Calculated properties

| Formula | Space group | System | Method | Formation energy [eV/atom] | lab value |
|---|---|---|---|---|---|
| LaGaC6 | C2/m | no spin | r2SCAN+D4 | -0.2 | - |
| NiRh3Pt2 | P4/mmm | - | r2SCAN | -0.1 | - |
| trigonal N₅Nb₄ | No. 164 | - | r2SCAN | -1.1 | - |
| triclinic Ag₁₅Cd₈CuGe₈Se₃₂ | No. 1 | - | HSEsol | -0.4 | - |
| Mn5Co8Ir2Si5 | I4/m | - | r2SCAN | -0.5 | - |
| monoclinic Ca₃GeNi₂O₁₅Si₃ | No. 15 | - | r2SCAN | -2.4 | - |
| cubic B₆Mn₂₃ | No. 225 | - | r2SCAN | -0.2 | - |
| tetragonal CsLiO | No. 129 | - | optB86b-vdW | -1.6 | - |
| hexagonal Pd₆TaTi | No. 194 | - | r2SCAN | -0.5 | - |
| trigonal N₉Sc₆Ti₆Zn₈ | No. 147 | - | r2SCAN | -1.3 | - |
| chalcopyrite zinc silicon diphosphide | No. 122 | - | r2SCAN+rVV10 | -0.4 | formation enthalpy = -123.9 kJ/mol |
| orthorhombic BaCs₅Pd₉Se₁₂ | No. 42 | - | r2SCAN | -0.9 | - |
| GdGa18B5N24 | P1 | - | HSEsol | -0.7 | - |
| trigonal bismuth diselenide (BiSe₂) | No. 164 | - | PBEsol | -0.2 | - |
| rhombohedral NaO₆SbSr₃ | No. 167 | - | BEEF-vdW | -2.4 | - |
| HfSi2O6 | C2/c | - | r2SCAN | -3.3 | - |
| rhombohedral As₂Ba₃S₆ | No. 161 | - | optB86b-vdW | -1.4 | - |
| triclinic MgMo₃S₄ | No. 1 | - | r2SCAN | -1.0 | - |
| monoclinic La₂O₆SbTl | No. 14 | - | r2SCAN | -2.5 | - |
| cubic AlAs₄Si₃ | No. 212 | - | HSE06 | -0.1 | - |
| AgCuZnGeSe4 | I-4 | - | HSE06 | -0.5 | - |
| hexagonal manganous oxide (MnO) | No. 194 | - | r2SCAN | -1.9 | MnO (manganosite, Fm-3m): formation enthalpy = -385.22 kJ/mol (298 K, calorimetry) |
| orthorhombic CdN₆Sn₃Zn₂ | No. 33 | - | r2SCAN+rVV10 | -0.1 | - |
| orthorhombic GeNi₃Y₄ | No. 25 | - | r2SCAN | -0.5 | - |
| CsTaWO5F2 | Cm | - | r2SCAN+rVV10 | -2.9 | - |
| tetragonal BaCuInMgSe₄ | No. 82 | - | r2SCAN | -1.2 | - |
| trigonal Al₂Mg₁₂Zn₇ | No. 143 | - | r2SCAN | -0.1 | - |
| triclinic Be₈Mg₃SnTe₁₂ | No. 1 | - | HSEsol | -0.5 | - |
| trigonal As₆Co₃NaNiSiZr₆ | No. 156 | - | r2SCAN | -0.9 | - |
| monoclinic germanium (Ge) | No. 12 | - | r2SCAN+rVV10 | 0.0 | - |
| monoclinic Cs₂S₃Ta₂Te₃ | No. 5 | - | r2SCAN+rVV10 | -1.1 | - |
| tetragonal AgSn₂Y | No. 123 | - | r2SCAN | -0.4 | - |